Ta5MoPt2 (P-4m2) / DFT-r2SCAN / aggregate compressional wave velocity VP: 4.765 km/s / S-wave velocity of the polycrystalline material: 2.497 km/s / ΘD (elastic): 323.8 K
rhombohedral H6O2ICl (#160), -1% (0001) biaxial strain / r2SCAN+D3(BJ) / mean atomic volume: 13.7 Å³/atom
ZrCoNiZn (F-43m), +0.5% uniaxial strain along [111] / PET-OMat-S (machine-learned potential) / energy relative to the unstrained structure: 0.197 meV/atom / stress along the uniaxial loading direction (positive for tension): 0.872 GPa
orthorhombic W2InGaO8 (#44), at 4.5 GPa / DFT-PBEsol (remark: without LO-TO splitting) / maximum zone-center phonon frequency (no LO-TO splitting): 785 cm-1
hexagonal CaPtSi2 (#194) / DFT-r2SCAN / calculated density: 6.483 g cm⁻³ / average nearest-neighbour interatomic distance: 2.599 Å / cell parameter a: 4.072 Å / lattice parameter c: 10.39 Å / ⟨dNN⟩ (Pt site, 6-fold coordination): 2.468 Å
tetragonal VRu2Si (#123) / PET-OMAD-S (machine-learned potential) / G_VRH: 127.6 GPa / Young's modulus (Voigt–Reuss–Hill average): 330.1 GPa / elastic modulus C11: 418.6 GPa / elastic modulus C12: 180.0 GPa / elastic modulus C13: 203.8 GPa / elastic modulus C33: 386.2 GPa
bixbyite In2O3 (Ia-3) / r2SCAN+D4 / theoretical energy gap: 1.65 eV [experimental value: band gap 2.8 eV (cubic, direct)]
cubic LiVOsPb (#216) / DFT-PBEsol (remark: doubtful: two programs disagree under PBEsol) / lattice thermal conductivity at 300 K, averaged over x, y and z: 3.242 W/m-K / direction-averaged lattice contribution to the thermal conductivity at 300 K with every element isotopically pure: 3.251 W/m-K
monoclinic W2SeS2Te (#8), +1% uniaxial deformation along [001], cell otherwise fixed / r2SCAN+rVV10 / energy relative to the unstrained structure: 1.285 meV/atom / stress along the uniaxial loading direction (positive for tension): 1.974 GPa
rhombohedral Mg2CdZnTe4 (#160) / DFT-HSE06 / calculated density: 4.641 g cm⁻³ / average nearest-neighbour interatomic distance: 2.753 Å / cell parameter a: 4.529 Å / lattice parameter c: 44.53 Å / ⟨dNN⟩ (Te site, 4-fold coordination): 2.777 Å
cubic LaYInAl (#216) / DFT (LDA) / mean atomic volume: 25.4 Å³/atom
tetragonal potassium oxide (#136) / OFR2 (remark: doubtful) / harmonic mean of the directional hole effective masses: 3.990 mₑ
orthorhombic BaMnSnSb (#63) / DFT (LDA) (remark: doubtful: it includes the strain energy of another functional's geometry) / E_form: -0.22 eV per atom
cubic ScZrRh2 (#225) / MS2 / mean atomic volume: 17.1 Å³/atom
NiAs-type niobium monosulfide, +2% [1-100] uniaxial strain / optB88-vdW / lowest optical-branch frequency at the BZ center (negative for an imaginary mode): 138.6 cm-1
tetragonal YInSbAsO8 (#119) / DFT-r2SCAN / calculated density: 5.503 g cm⁻³ / average nearest-neighbour interatomic distance: 1.854 Å / cell parameter a: 6.985 Å / lattice parameter c: 6.536 Å / ⟨dNN⟩ (In site, 4-fold coordination): 2.157 Å
MgNiO2 (P4/mmm) / DFT-HSE06 / highest phonon frequency at q = 0 for the cell used in the calculation: 590.6 cm-1 / highest spin magnetic moment among all atomic sites: 1.758 Bohr magnetons
tetragonal HfPd3Zn2 (#123) / SevenNet-l3i5 (machine-learned potential) / mean atomic volume: 16.0 Å³/atom
CsCdBiCl6 (P312) / PET-OMAD-S (machine-learned potential) / G_VRH: 4.63 GPa / Young's modulus (Voigt–Reuss–Hill average): 12.42 GPa / elastic modulus C11: 25.24 GPa / elastic modulus C12: 14.35 GPa / elastic modulus C13: 9.89 GPa / elastic modulus C33: 11.90 GPa
hexagonal Mg2In (#189), lattice fixed to that of Mg2Ge / vdW-DF2 / DOS within ~0.2 eV of EF: 0.508 states/eV per atom
BeMgCd2Te3Se (Cm) / DFT-PBEsol (remark: doubtful) / εs: 10.3
trigonal ZrTiSnS6 (#156) / HSE06+D3(BJ) / E_form: -1.30 eV per atom
trigonal ordered Sc0.5In0.5N (#156), at 4 GPa / PET-OMat-S (machine-learned potential) / lattice thermal conductivity at 300 K, averaged over x, y and z: 59.28 W/m-K / in-plane (⊥ c) lattice thermal conductivity at 300 K: 66.79 W/m-K / c-axis lattice thermal conductivity at 300 K: 44.27 W/m-K / direction-averaged lattice contribution to the thermal conductivity at 300 K with every element isotopically pure: 59.59 W/m-K
orthorhombic ScNbB2 (#38) / DFT-r2SCAN / bulk resistivity at room temperature: 34.4 μΩ-cm